First-principles data

[PBEsol on r2SCAN geometries] F-modified Mo(110) (4.8 F nm⁻² added to the bare surface), recoil ejection of Mo from the surface, kick along the outward normal to the Mo atom, which has 10 Mo-Mo and 2 Mo-F bonds to the surface and lies 1.37 Å below the highest atom, 0.84 nm² cell at 0 K (remark: the same calculation in r2SCAN missed its lab check on differences between elements' cohesive energies): frozen-atom removal energy (to take neutral Mo far away with every atom frozen) = 8.66 eV
[r2SCAN+rVV10 on r2SCAN geometries] hydrogen-terminated Si0.5Ge0.5 (100)-(2×1) with singly capped dimer atoms, modified by adding 0.8 × 10¹⁴ cm⁻² of HCl, recoil ejection of SiCl from the surface, kick along the outward normal to the group SiCl as a whole, which has 1 Si-Si and 2 Si-Ge bonds to the surface and whose Si lies 1.93 Å below the highest atom, 1.22 nm² cell at 0 K (remark: not checked against measurements): frozen-atom removal energy (to take neutral SiCl far away with every atom frozen) = 6.27 eV
[r2SCAN+rVV10 on r2SCAN geometries] Br-modified Si(100) (13.5 Br atoms/nm² added to the clean p(2×2) buckled-dimer surface), recoil ejection of SiBr3 from the surface, kick along the outward normal to the group SiBr3 as a whole, which has 1 Si-Si bond to the surface and whose Si lies 2.04 Å below the highest atom, 1.18 nm² cell at 0 K (remark: the same calculation in r2SCAN missed its lab check on differences between elements' cohesive energies): frozen-atom removal energy (to take neutral SiBr3 far away with every atom frozen) = 2.90 eV
[r2SCAN+rVV10 on r2SCAN geometries] clean Ge(100)-p(2×2) buckled-dimer surface after addition of 4.7 HF per nm², recoil ejection of H from the surface, kick along the outward normal to the H atom, which has 1 H-Ge bond to the surface and lies 0.16 Å below the highest atom, 1.28 nm² cell at 0 K (remark: the same calculation in r2SCAN missed its lab check on differences between elements' cohesive energies): frozen-atom removal energy (to take neutral H far away with every atom frozen) = 3.30 eV
[HSE06 on r2SCAN geometries] fluorinated monoclinic HfO2(-111) at a coverage of 18.3 F nm⁻², recoil ejection of HfF5 from the surface, kick along the outward normal to the group HfF5 as a whole with ligands that it shared with its neighbours, which has 3 Hf-O and 7 F-Hf bonds to the surface and whose Hf lies 1.78 Å below the highest atom, 1.31 nm² cell at 0 K (remark: not checked against measurements): frozen-atom removal energy (to take neutral HfF5 far away with every atom frozen) = 18.88 eV
[PBEsol on r2SCAN geometries] monolayer of MoS2, then modified (S replaced by F: 2.9 per nm²), recoil ejection of MoF from the surface, kick along the outward normal to the group MoF as a whole with ligands that it shared with its neighbours, which has 5 Mo-S and 1 F-Mo bonds to the surface and whose Mo lies 1.53 Å below the highest atom, 1.40 nm² cell at 0 K (remark: not checked against measurements): frozen-atom removal energy (to take neutral MoF far away with every atom frozen) = 12.66 eV
[r2SCAN meta-GGA] rearranged form of fluorinated rutile TiO2(110), with terminal F and bridging F, recoil ejection of F from the surface, kick along the outward normal to the F atom, which has 1 F-Ti bond to the surface and is outermost, 1.15 nm² cell at 0 K (remark: not checked against measurements): frozen-atom removal energy (to take neutral F far away with every atom frozen) = 5.76 eV
[r2SCAN+rVV10 on r2SCAN geometries] I-modified Cu(111) (1.5 I nm⁻² added to the bare surface), recoil ejection of CuI from the surface, kick along the outward normal to the group CuI as a whole with ligands that it shared with its neighbours, which has 9 Cu-Cu and 2 I-Cu bonds to the surface and whose Cu lies 2.22 Å below the highest atom, 0.66 nm² cell at 0 K (remark: the same calculation in r2SCAN missed its lab check on differences between elements' cohesive energies): frozen-atom removal energy (to take neutral CuI far away with every atom frozen) = 5.32 eV
[PBEsol on r2SCAN geometries] (2×1) O overlayer of 0.5 ML coverage on W(110), O in threefold hollows, recoil ejection of W from the surface, kick along the outward normal to the W atom, which has 10 W-W and 1 W-O bonds to the surface and lies 1.20 Å below the highest atom, 1.13 nm² cell at 0 K (remark: the same calculation in r2SCAN missed its lab check on differences between elements' cohesive energies; the free atom's calculated spin isn't the real one's): frozen-atom removal energy (to take neutral W far away with every atom frozen) = 11.32 eV
[PBEsol on r2SCAN geometries] initially clean MgO(100) in which O is replaced by 2 F, 0.7 per square nanometre, recoil ejection of MgF2 from the surface, kick along the outward normal to the group MgF2 as a whole with ligands that it shared with its neighbours, which has 4 Mg-O and 5 F-Mg bonds to the surface and whose Mg lies 1.41 Å below the highest atom, 1.41 nm² cell at 0 K (remark: not checked against measurements): frozen-atom removal energy (to take neutral MgF2 far away with every atom frozen) = 12.95 eV
[r2SCAN meta-GGA] initially clean TiN(100) in which N is replaced by 3 Cl, 2.8 per square nanometre, recoil ejection of TiCl from the surface, kick along the outward normal to the group TiCl as a whole with ligands that it shared with its neighbours, which has 1 Ti-N, 3 Ti-Cl and 1 Cl-Ti bonds to the surface and whose Ti lies 0.48 Å below the highest atom, 0.71 nm² cell at 0 K (remark: not checked against measurements): frozen-atom removal energy (to take neutral TiCl far away with every atom frozen) = 7.78 eV
[r2SCAN meta-GGA] O-modified Al(110) (4.4 O nm⁻² added to the bare surface), recoil ejection of O from the surface, kick along the outward normal to the O atom, which has 2 O-Al bonds to the surface and is outermost, 0.90 nm² cell at 0 K (remark: this method missed its lab check on differences between elements' cohesive energies): frozen-atom removal energy (to take neutral O far away with every atom frozen) = 8.54 eV